{"formula": "dissociative ionization of gas-phase TiCl2(NH3) by electron impact to give TiCl(NH3)⁺ + Cl + 2e⁻", "xc": "CCSD(T)//ωB97X-D3(BJ)", "remark": "not checked against measurements", "thermodynamic threshold (T = 0 K) [eV]": 11.09}
{"formula": "the gas-phase dissociative ionization e⁻ + WCpH → WCp⁺ + H + 2 e⁻", "xc": "ωB97M-V//ωB97X-D3(BJ)", "remark": "not checked against measurements; a ground state's spin is unsure", "thermodynamic threshold (T = 0 K) [eV]": 9.83}
{"formula": "gas-phase dissociative electron attachment e⁻ + Ta(SiMe3)F4 → TaF4 + SiMe3⁻", "xc": "B2GP-PLYP-D3(BJ)//ωB97X-D3(BJ)", "remark": "not checked against measurements", "thermodynamic threshold (T = 0 K) [eV]": 1.87}
{"formula": "dissociative electron attachment to gas-phase ScCl2(SH) forming SH⁻ and ScCl2", "xc": "CCSD(T)//ωB97X-D3(BJ)", "remark": "not checked against measurements", "thermodynamic threshold (T = 0 K) [eV]": 1.99}
{"formula": "formation of the ZrI2⁺/O⁻ ion pair in electron collisions with free ZrOI2 molecules", "xc": "CCSD(T)//ωB97X-D3(BJ)", "remark": "not checked against measurements", "thermodynamic threshold (T = 0 K) [eV]": 13.36}
{"formula": "gas-phase dissociative ionization e⁻ + Co(CO)2(NO)(CNMe) → Co(CO)2(CNMe)⁺ + NO + 2 e⁻", "case": "CNMe: methyl isocyanide", "xc": "PBE0-D3(BJ)//ωB97X-D3(BJ)", "remark": "not checked against measurements", "thermodynamic threshold (T = 0 K) [eV]": 8.01}
{"formula": "gas-phase ion-pair formation e⁻ + Hf(CF3)(OMe)3 → Hf(CF3)(OMe)2⁺ (rearranged) + OCH3⁻ + e⁻", "xc": "B2GP-PLYP-D3(BJ)//ωB97X-D3(BJ)", "remark": "not checked against measurements", "thermodynamic threshold (T = 0 K) [eV]": 8.73}
{"formula": "gas-phase dissociative ionization e⁻ + HfCl3(NHMe) → HfCl2(NHMe) + Cl⁺ + 2 e⁻", "xc": "r2SCAN-D4//ωB97X-D3(BJ)", "remark": "not checked against measurements", "thermodynamic threshold (T = 0 K) [eV]": 18.32}
{"formula": "reaction WO(NH2)2(g) + e⁻ → WO(NH2)⁺(g) + NH2⁻(g) + e⁻", "xc": "B2GP-PLYP-D3(BJ)//ωB97X-D3(BJ)", "remark": "not checked against measurements; a ground state's spin is unsure", "thermodynamic threshold (T = 0 K) [eV]": 11.63}
{"formula": "dissociative attachment process e + MoFCl → F + MoCl⁻ in the gas phase", "xc": "PBE0-D3(BJ)//ωB97X-D3(BJ)", "remark": "not checked against measurements; a ground state's spin is unsure", "thermodynamic threshold (T = 0 K) [eV]": 3.82}
{"formula": "gas-phase dissociative ionization e⁻ + SbEt3 → SbEt2 + C2H5⁺ + 2 e⁻", "xc": "ωB97M-V//ωB97X-D3(BJ)", "remark": "not checked against measurements", "thermodynamic threshold (T = 0 K) [eV]": 10.36}
{"formula": "formation of the FeI(CO)2⁺/I⁻ ion pair in electron collisions with free FeI2(CO)2 molecules", "xc": "B2GP-PLYP-D3(BJ)//ωB97X-D3(BJ)", "remark": "not checked against measurements; a ground state's spin is unsure", "thermodynamic threshold (T = 0 K) [eV]": 6.90}
{"formula": "electron-impact fragmentation of CF3SF5 gas into the anion SF5⁻ and the cation CF3⁺", "case": "parent molecule: trifluoromethylsulfur pentafluoride", "xc": "r2SCAN-D4//ωB97X-D3(BJ)", "remark": "not checked against measurements", "thermodynamic threshold (T = 0 K) [eV]": 7.71}
{"formula": "dissociative ionization of gaseous Ni(C2H4)(CO) to Ni(CO)⁺ + C2H4 + 2e⁻ by electron impact", "xc": "PBE0-D3(BJ)//ωB97X-D3(BJ)", "remark": "not checked against measurements", "thermodynamic threshold (T = 0 K) [eV]": 9.05}
{"formula": "the gas-phase dissociative electron attachment e⁻ + SiO2 → SiO⁻ + O", "xc": "ωB97M-V//ωB97X-D3(BJ)", "remark": "not checked against measurements", "thermodynamic threshold (T = 0 K) [eV]": 4.24}
{"formula": "gas-phase ion-pair formation e⁻ + GaMe(vinyl) → GaMe⁺ + C2H3⁻ + e⁻", "xc": "ωB97M-V//ωB97X-D3(BJ)", "remark": "not checked against measurements", "thermodynamic threshold (T = 0 K) [eV]": 8.83}
{"formula": "gas-phase ion-pair formation e⁻ + CH2NHMe → NHMe⁺ (rearranged) + CH2⁻ + e⁻", "case": "parent molecule: methylaminomethyl radical", "xc": "PBE0-D3(BJ)//ωB97X-D3(BJ)", "remark": "not checked against measurements", "thermodynamic threshold (T = 0 K) [eV]": 9.78}
{"formula": "gas-phase dissociative attachment (e + GeF2(OH)2 → OH + GeF2(OH)⁻)", "xc": "r2SCAN-D4//ωB97X-D3(BJ)", "remark": "not checked against measurements", "thermodynamic threshold (T = 0 K) [eV]": 1.06}
{"formula": "gas-phase dissociative electron attachment e⁻ + CuF(dmap) → Cu(dmap) + F⁻", "case": "dmap: 1-dimethylamino-2-propoxo", "xc": "r2SCAN-D4//ωB97X-D3(BJ)", "remark": "not checked against measurements", "thermodynamic threshold (T = 0 K) [eV]": 1.60}
{"formula": "dissociative ionization of gas-phase HfOBr by electron impact to give HfO⁺ + Br + 2e⁻", "xc": "r2SCAN-D4//ωB97X-D3(BJ)", "remark": "not checked against measurements", "thermodynamic threshold (T = 0 K) [eV]": 11.72}
{"formula": "the gas-phase dissociative ionization e⁻ + LuCl → Lu⁺ + Cl + 2 e⁻", "xc": "ωB97M-V//ωB97X-D3(BJ)", "remark": "not checked against measurements", "thermodynamic threshold (T = 0 K) [eV]": 10.91}
{"formula": "gas-phase dissociative electron attachment e⁻ + NMe3 → CH2NMe2 + H⁻", "case": "parent molecule: trimethylamine", "xc": "B2GP-PLYP-D3(BJ)//ωB97X-D3(BJ)", "remark": "not checked against measurements", "thermodynamic threshold (T = 0 K) [eV]": 3.29}
{"formula": "gas-phase dissociative ionization e⁻ + Sn(tBu)(NMe2) → Sn(NMe2) + tBu⁺ + 2 e⁻", "xc": "B2GP-PLYP-D3(BJ)//ωB97X-D3(BJ)", "remark": "not checked against measurements", "thermodynamic threshold (T = 0 K) [eV]": 8.65}
{"formula": "O⁻ production by DEA to gas-phase SnOCl2 with SnCl2 as the neutral fragment", "xc": "CCSD(T)//ωB97X-D3(BJ)", "remark": "not checked against measurements", "thermodynamic threshold (T = 0 K) [eV]": 0.99}